{"compound": "triclinic Na6PdF12", "space_group": "P-1", "method": "DFT-r2SCAN", "average Bader charge of Na [e]": 0.91, "average Bader charge of Pd [e]": 1.89, "average Bader charge of F [e]": -0.61}